Simulation summary

* cubic Re3Si4Te3 (#229): r2SCAN+rVV10 mass density 9.66 g/cc, decomposition energy ΔEd (compound minus competing phases) 371 meV atom⁻¹, E_coh 5.02 eV per atom
* hexagonal Os2WC2 (#194): r2SCAN meta-GGA mass density 17.80 g/cc, E_coh 7.62 eV per atom, D(EF) 0.525 per eV per atom
* hexagonal TbHSe (#187): r2SCAN meta-GGA mass density 7.89 g/cc, decomposition energy ΔEd (compound minus competing phases) -105 meV atom⁻¹
* Mg2CoNiIr2 (Cmcm): r2SCAN meta-GGA mass density 10.45 g/cc, decomposition energy ΔEd (compound minus competing phases) 41 meV atom⁻¹, E_coh 4.76 eV per atom, D(EF) 0.62 per eV per atom
* Li3Cu (Fm-3m): DFT (PBEsol) mass density 2.38 g/cc, D(EF) 0.39 per eV per atom
* monoclinic HfCaRb2O4 (#13): r2SCAN+rVV10 mass density 5.95 g/cc, decomposition energy ΔEd (compound minus competing phases) 2 meV atom⁻¹, E_coh 5.62 eV per atom
* antiperovskite AlLa3N (#221): r2SCAN meta-GGA mass density 5.73 g/cc, decomposition energy ΔEd (compound minus competing phases) -65 meV atom⁻¹, E_coh 4.92 eV per atom, D(EF) 0.46 per eV per atom
* tetragonal TcNa2O4F (#141): r2SCAN meta-GGA mass density 2.92 g/cc, decomposition energy ΔEd (compound minus competing phases) 42 meV atom⁻¹, E_coh 4.61 eV per atom
* rhombohedral Nb3C2 (#167): r2SCAN meta-GGA mass density 7.72 g/cc, decomposition energy ΔEd (compound minus competing phases) 40 meV atom⁻¹, E_coh 7.50 eV per atom, D(EF) 0.55 per eV per atom
* rhombohedral Ba4Na2O5 (#166): r2SCAN+rVV10 mass density 5.54 g/cc, decomposition energy ΔEd (compound minus competing phases) 14 meV atom⁻¹, E_coh 4.73 eV per atom
* monoclinic V2BeO4 (#14): r2SCAN+U mass density 4.40 g/cc, decomposition energy ΔEd (compound minus competing phases) 6 meV atom⁻¹
* hexagonal MgSr2GeTe (#194): r2SCAN+rVV10 mass density 4.29 g/cc, decomposition energy ΔEd (compound minus competing phases) 59 meV atom⁻¹, E_coh 3.60 eV per atom
* AuMoN2 (P63/mmc): DFT (PBEsol) mass density 11.31 g/cc, decomposition energy ΔEd (compound minus competing phases) 178 meV atom⁻¹, D(EF) 0.44 per eV per atom
* triclinic TcAs23Te24Se24 (#1): r2SCAN+rVV10 mass density 5.47 g/cc, decomposition energy ΔEd (compound minus competing phases) 59 meV atom⁻¹, E_coh 2.84 eV per atom, D(EF) 0.00 per eV per atom
* orthorhombic AlGd3O6 (#36): r2SCAN meta-GGA mass density 7.24 g/cc, decomposition energy ΔEd (compound minus competing phases) 12 meV atom⁻¹, E_coh 6.91 eV per atom
* hexagonal ScS (#194): r2SCAN+rVV10 mass density 3.64 g/cc, E_coh 5.81 eV per atom, D(EF) 0.386 per eV per atom [observed: ScS (Fm-3m): density 3.59 g/cm³ (pycnometry)]
* tetragonal InMg4LiO6 (#129): r2SCAN+rVV10 mass density 4.51 g/cc, decomposition energy ΔEd (compound minus competing phases) 25 meV atom⁻¹, E_coh 5.04 eV per atom
* tetragonal Zn5RuNi14N4 (#83): r2SCAN meta-GGA mass density 8.52 g/cc, decomposition energy ΔEd (compound minus competing phases) 33 meV atom⁻¹, E_coh 4.22 eV per atom, D(EF) 0.54 per eV per atom
* orthorhombic Pd24CuDy4Na3O32 (#44): r2SCAN meta-GGA mass density 8.39 g/cc, decomposition energy ΔEd (compound minus competing phases) 22 meV atom⁻¹
* monoclinic Pb5Hg7Ag2Nb2S4 (#6): r2SCAN meta-GGA mass density 10.04 g/cc, decomposition energy ΔEd (compound minus competing phases) 65 meV atom⁻¹, E_coh 2.74 eV per atom, D(EF) 0.38 per eV per atom
* hexagonal CaO (#194): r2SCAN meta-GGA mass density 3.36 g/cc, decomposition energy ΔEd (compound minus competing phases) 165 meV atom⁻¹, E_coh 5.52 eV per atom [observed: CaO (Fm-3m): cohesive energy 5.46 eV per atom (atomization enthalpy at 298 K, from measured heats, thermochemical cycle); CaO (lime, cubic, Fm-3m): density 3.3 g/cm³]
* tetragonal IrPd2O6 (#136): DFT (PBEsol) mass density 8.63 g/cc, decomposition energy ΔEd (compound minus competing phases) 12 meV atom⁻¹, D(EF) 0.71 per eV per atom
* monoclinic KSi8As3 (#11): r2SCAN meta-GGA mass density 2.86 g/cc, decomposition energy ΔEd (compound minus competing phases) 39 meV atom⁻¹, E_coh 4.06 eV per atom
* CaHg2 (P6/mmm): r2SCAN meta-GGA mass density 9.69 g/cc, decomposition energy ΔEd (compound minus competing phases) -35 meV atom⁻¹, E_coh 1.53 eV per atom, D(EF) 0.42 per eV per atom